Formula  Symmetry  System  Method  Remark  Result
trigonal Te  P3121  Bi on Te's site, with the pure elements as reservoirs  HSE  an unsure finite-size correction; not checked against measurements  defect formation enthalpy with the Fermi energy at midgap 0.01 eV; favored charge state for the Fermi level at the gap center -1 e; formation energy in the -1 charge state with the Fermi level at the valence band maximum 0.31 eV
cristobalite-like GeSe₂  I4̄2d  Mn-on-Ge substitution, with the pure elements as reservoirs  rev-vdW-DF2 with HSE06 band edges  not checked against measurements  defect formation enthalpy with the Fermi energy at midgap 0.24 eV; favored charge state for the Fermi level at the gap center -1 e